formula & symmetry & method & bulk modulus B0 [GPa] \\
\hline
Sr2PI & R-3m & GGA-PBEsol & 32 \\